Simulation summary

Ca₂O (R3̄m); PBE+D3(BJ); mass per unit volume: 2.536 g cm⁻³; nearest-neighbor distance averaged over all atoms: 2.451 Å; unit cell dimension a: 3.515 Å; lattice parameter c: 17.65 Å; mean bond length between the O site and its 6 nearest neighbours: 2.451 Å